Simulation summary

| Compound | Symmetry | System | Method | Result | experiment |
|---|---|---|---|---|---|
| FeAlF₅ | Immm | (100) face, slab thickness = 5.4 Å | PBEsol | mean nearest-neighbor separation 1.818 Å; z_max − z_min of the slab's atomic positions 4.254 Å; minimum nearest-neighbour distance 1.736 Å | - |
| CoNiGe₂ | Pmc2₁ | (010) face, slab thickness = 5.9 Å | PET-MAD-S 1.6 (machine-learned potential) | surface energy γ 2.08 J/m^2 | - |
| B₄P₃N | P4̄3m | - | PBEsol | formation enthalpy -0.34 eV/atom | - |
| orthorhombic MoO₃ | - | nanosheet, 1L | LDA | electron affinity χ 7.12 eV | MoO3 (Pnma): electron affinity 6.4 eV |
| ScAl₂P₃ | P6̄m2 | (112̄0) face, slab thickness = 5.4 Å | PBEsol | workfunction 4.38 eV | - |
| L12 MnNi₃ | Pm3̄m | (111) face, slab thickness = 4.1 Å | RPBE | workfunction 4.54 eV | - |
| SrPbTiSnO6 | R3m | - | PBE | calculated band-gap energy 2.82 eV | - |
| Mo₃Al | Immm | (010) face, slab thickness = 4.4 Å | PBE | workfunction 4.70 eV | - |
| InGaAl3As5 | Cm | - | SevenNet-l3i5 (machine-learned potential) | polycrystalline transverse sound velocity 2.620 km s⁻¹; θD from the mean sound velocity 298.2 K | - |
| MnFe5Se6 | P-3m1 | - | LDA | unit cell dimension a 3.484 Å; c lattice constant 15.51 Å | - |
| Mg₂Y₃Lu | C2 | - | PBE | calculated band-gap energy 0.00 eV | - |
| Al₂O₃ | R3m | (112̄0) face, slab thickness = 10.6 Å | PBE0@PBE | calculated direct gap Eg,dir 6.054 eV | bulk Al2O3 (α, R-3c): band gap 8.8 eV (direct) |